Simulation summary

Compound  System  Method  Remark  Result
clean α-Al2O3(0001) surface  surface Al atom (bonded to 3 O, and to C of the adsorbate; 0.5 Å above the adsorbate-free surface's top heavy atom) beside intact adsorbed C2H2, surface concentration Γ = 0.73 nm⁻²  PBEsol ΔSCF on r2SCAN+rVV10 geometries  its calibration, in a metal, may not carry over  EB(Al 2p3/2) (adsorbate-free surface E_vac = 0, calibrated to one experimental line) 78.05 eV
NH2NH* on (CH3)3CN-precovered Mo(321), 3.0 (CH3)3CN nm⁻²  simulation cell of 1.67 nm² in the surface plane  RPBE//rev-vdW-DF2  the same calculation in rev-vdW-DF2 missed its lab check on clean surfaces; the layer rearranges into a lower form than its reference; the search may have missed a lower arrangement of the layer  reaction energy of formation from gaseous NH3 and gaseous H2 1.29 eV
amorphous Ga2O3  Ga atom (bonded to 4 O at 1.77 to 1.90 Å), defect-free, quenched sample 8  LAK on r2SCAN geometries  such values missed their lab check; a learned potential made the glass  ⁷¹Ga quadrupolar coupling constant C_Q 20.1 MHz
a-InGaO (In:Ga = 1:2)  Ga atom (bonded to 4 O; 3.59 Å from the defect) at an O vacancy holding two H (charge 0; as two H on metals; the missing O was bonded to 2 In and 1 Ga; nearest metals Ga at 1.9 Å, Ga at 2.7 Å, In at 2.9 Å, Ga at 3.2 Å and In at 3.3 Å)  r²SCAN  not checked against measurements; a learned potential made the glass; with the core hole its sign may differ  initial-state contribution to the Ga 1s binding energy shift from the average over Ga atoms in the defect-free film -0.21 eV; initial-state Ga 1s core-level shift (CLS) from the same atom's binding energy in the pristine structure -0.01 eV
gaseous SeCl(OtBu)  name: (tert-butoxo)chloroselenium  G0W0@ωB97X-D3(BJ)//ωB97X-D3(BJ)  -  IE of occupied level 1, numbered from the top with degenerate levels merged 8.8 eV; IE of occupied level 2, numbered from the top with degenerate levels merged 10.8 eV; IE of occupied level 3, numbered from the top with degenerate levels merged 11.3 eV; IE of occupied level 4, numbered from the top with degenerate levels merged 12.0 eV; IE of occupied level 5, numbered from the top with degenerate levels merged 12.4 eV; IE of occupied level 6, numbered from the top with degenerate levels merged 12.7 eV
single cobalt adatom on bare WC(0001) ending in W  -  r2SCAN+rVV10  -  nearest-neighbour distance to W at the saddle point for the most facile hop 2.40 Å; transition-state height above the clean surface's topmost atom, for the lowest-barrier hop 1.87 Å; q_Bader at the saddle point of the easiest hop -0.18 e; abs(ms) of the adatom from Hirshfeld partitioning, saddle point of the lowest-barrier hop 1.97 Bohr magnetons
gaseous BCl(OtBu)  name: (tert-butoxo)chloroboron  G0W0@ωB97X-D3(BJ)//ωB97X-D3(BJ)  not checked against measurements  IE of occupied level 7, numbered from the top with degenerate levels merged 12.5 eV; IE of occupied level 8, numbered from the top with degenerate levels merged 13.5 eV; IE of occupied level 9, numbered from the top with degenerate levels merged 13.6 eV; IE of occupied level 10, numbered from the top with degenerate levels merged 14.0 eV; IE of occupied level 11, numbered from the top with degenerate levels merged 14.8 eV; IE of occupied level 12, numbered from the top with degenerate levels merged 15.2 eV
a-GaZnO (Ga:Zn = 2:1)  Ga atom (with a share of the trapped electrons; neighbours O at 1.90, 1.90, 2.23 and 2.30 Å; nearest metal Ga at 2.62 Å; 1.48 Å from the defect) at an O vacancy (charge 0; the missing O was bonded to 2 Ga and 1 Zn; nearest metals Ga at 1.5 Å, Ga at 1.5 Å, Zn at 2.3 Å, Ga at 2.9 Å and Ga at 3.3 Å)  r²SCAN  not checked against measurements; a learned potential made the glass; with the core hole its sign may differ  initial-state contribution to the Ga 1s binding energy shift from the average over Ga atoms in the defect-free film 0.56 eV; initial-state Ga 1s core-level shift (CLS) from the same atom's binding energy in the pristine structure 0.52 eV